Formula	Case	Functional	Shortest Ge–W separation, defect charge 0 [Å]	Germanium displacement from the lattice site in the 0 charge state [Å]
2H-tungsten(IV) selenide	point defect Ge$_{Se}$	HSE	2.46	0.23